DFT results

According to HSE06 on r2SCAN geometries, Al_Si at a 90° Si-core Shockley partial on the (0001) basal plane of hexagonal SiC in P63mc, No. 186 (4H polytype, Burgers vector 1/3⟨1-100⟩, line along ⟨11-20⟩, glide plane (0001), core structure: glide set, with the single-period reconstruction, one defect per 12.3 Å of line) (remark: the same calculation in r2SCAN missed its lab check in Si) has a defect–dislocation interaction energy, attraction counted as positive, Fermi energy 0.76 eV above the valence band edge of 1.66 eV and a defect–dislocation interaction energy, attraction counted as positive, Fermi energy 2.61 eV above the valence band edge of 0.47 eV.